First-principles data

formula; space group; case; method; remark; result
Ga1 Hg2 Li1 Te4; I-42m, No. 121; -; PBEsol+D3(BJ); -; volume 31.0 A^3/atom
Ag2 Ca1 Sr2; P4/mbm, No. 127; neutral Ca vacancy, 30-atom simulation cell, with respect to the elemental phases; AM05; doubtful: it includes the strain energy of another functional's geometry; defect formation energy 1.44 eV
TaIr3Al2; P4/mmm; In substituting for Al, 1 in 8; HSE06; -; DOS within ~0.4 eV of E_F 0.262 states/eV per atom
Al2 In1 P3; C2/m, No. 12; -; r2SCAN; doubtful; harmonic average of the effective mass of holes over crystal directions 0.361 m₀
Rh5Pt3; P4/mmm; (110) surface, 3.8 Å film; optB88-vdW; -; DOS within ~0.2 eV of E_F 1.964 states/eV per atom
Cu7 Ir1; Fm-3m, No. 225; neutral interstitial C atom, periodic cell with 32 atoms; PBEsol; -; DOS within ~0.4 eV of E_F 0.384 states/eV per atom
VPd; Pnma; (100) surface, 9.2 Å film; HSE06; doubtful: it includes the strain energy of another functional's geometry; specific surface energy 0.49 J/m^2
ZrIr2Pd; P4/mmm; -; r2SCAN; -; "unit-cell parameter a 3.991 Å; cell length c 3.918 Å"
Ni7Al; I4/mmm; (100) surface, 3.5 Å film; HSE06; -; calculated band gap 0.00 eV
Ge1 La1 Pd3; Imma, No. 74; -; PET-MAD-S 1.6 (machine-learned potential); -; "G_VRH 34.75 GPa; Hill Young's modulus E_H 94.14 GPa; Voigt-Reuss-Hill Poisson ratio ν_VRH 0.354; longitudinal acoustic velocity (polycrystalline average) 4.180 km/s; polycrystalline shear wave velocity 1.985 km/s; elastic Debye temperature θ_D 245.0 K"
Cs2PbSbH; P21/m; (010) surface, 7.0 Å film; r2SCAN; -; specific surface energy 0.26 J/m^2
HfZr2S6; R-3; sheet, 1 layer; HSE06+D3; -; "average distance from each atom to its closest neighbor 2.541 Å; height difference Δz between the highest and lowest atoms 2.874 Å; unit-cell parameter a 6.324 Å"